Computed values

At the HSE06 on r²SCAN geometries level, an O atom (bonded to 2 In and 2 Ga; to 1 In and 2 Ga without the defect; 3.34 Å from the defect) at an O vacancy holding one H (charge +1; as H on metal; the missing O was bonded to 1 In and 2 Ga; nearest metals Ga at 1.8 Å, In at 1.9 Å, Ga at 2.8 Å, Ga at 3.3 Å and Ga at 3.4 Å) in amorphous In-Ga-Zn oxide (In:Ga:Zn = 2:3:1) (remark: such values missed their lab check; a learned potential made the glass) shows a ¹⁷O C_Q of -2.45 MHz.